First-principles data

Compound & Symmetry & Method & Result \\
\hline
Cs$_2$NpBr$_2$Cl$_4$ & I4/mmm, no. 139 & r2SCAN+U & average atomic basin volume of cesium from Bader analysis 40.0 Å^3; average atomic basin volume of neptunium from Bader analysis 18.4 Å^3; average atomic basin volume of bromine from Bader analysis 40.5 Å^3; average atomic basin volume of chlorine from Bader analysis 35.2 Å^3 \\
Zr$_6$PdZn$_5$ & Immm, no. 71 & r2SCAN meta-GGA & average atomic basin volume of zirconium from Bader analysis 16.5 Å^3; average atomic basin volume of palladium from Bader analysis 23.6 Å^3; average atomic basin volume of zinc from Bader analysis 19.7 Å^3 \\
Fr$_2$TlBr$_4$ & I4/mmm, no. 139 & r2SCAN+rVV10 & average atomic basin volume of francium from Bader analysis 45.8 Å^3; average atomic basin volume of thallium from Bader analysis 22.6 Å^3; average atomic basin volume of bromine from Bader analysis 41.7 Å^3 \\
Y$_4$SbAsS$_2$ & P2/m, no. 10 & r2SCAN meta-GGA & average atomic basin volume of yttrium from Bader analysis 15.9 Å^3; average atomic basin volume of antimony from Bader analysis 38.3 Å^3; average atomic basin volume of arsenic from Bader analysis 33.4 Å^3; average atomic basin volume of sulfur from Bader analysis 29.1 Å^3 \\
Ho5Sb3 & P63/mcm & r2SCAN+rVV10 & average atomic basin volume of holmium from Bader analysis 20.5 Å^3; average atomic basin volume of antimony from Bader analysis 36.3 Å^3 \\
CaCoNb$_2$N$_4$ & Cmcm, no. 63 & r2SCAN meta-GGA & average atomic basin volume of calcium from Bader analysis 11.0 Å^3; average atomic basin volume of cobalt from Bader analysis 9.1 Å^3; average atomic basin volume of niobium from Bader analysis 10.5 Å^3; average atomic basin volume of nitrogen from Bader analysis 12.1 Å^3 \\
Co$_3$Ru & P$\bar{6}$m2, no. 187 & r2SCAN meta-GGA & average atomic basin volume of cobalt from Bader analysis 10.9 Å^3; average atomic basin volume of ruthenium from Bader analysis 13.5 Å^3 \\
Ag$_2$NiMn$_2$S$_6$ & C2/m, no. 12 & r2SCAN meta-GGA & average atomic basin volume of silver from Bader analysis 26.0 Å^3; average atomic basin volume of nickel from Bader analysis 10.1 Å^3; average atomic basin volume of manganese from Bader analysis 9.0 Å^3; average atomic basin volume of sulfur from Bader analysis 23.0 Å^3 \\
Fe$_2$IrPt & I4/mmm, no. 139 & r2SCAN meta-GGA & average atomic basin volume of iron from Bader analysis 9.6 Å^3; average atomic basin volume of iridium from Bader analysis 17.6 Å^3; average atomic basin volume of platinum from Bader analysis 17.5 Å^3 \\
Mg2Ag4ZnGa2 & C2/m & r2SCAN meta-GGA & average atomic basin volume of magnesium from Bader analysis 6.2 Å^3; average atomic basin volume of silver from Bader analysis 22.1 Å^3; average atomic basin volume of zinc from Bader analysis 14.2 Å^3; average atomic basin volume of gallium from Bader analysis 19.9 Å^3 \\
C7H7N3O2S & P-1 & r2SCAN+rVV10 & average atomic basin volume of carbon from Bader analysis 9.7 Å^3; average atomic basin volume of hydrogen from Bader analysis 4.5 Å^3; average atomic basin volume of oxygen from Bader analysis 16.4 Å^3; average atomic basin volume of nitrogen from Bader analysis 12.3 Å^3; average atomic basin volume of sulfur from Bader analysis 31.0 Å^3 \\
BaPtGe3 & I4mm & r2SCAN meta-GGA & average atomic basin volume of barium from Bader analysis 24.3 Å^3; average atomic basin volume of platinum from Bader analysis 24.6 Å^3; average atomic basin volume of germanium from Bader analysis 19.8 Å^3 \\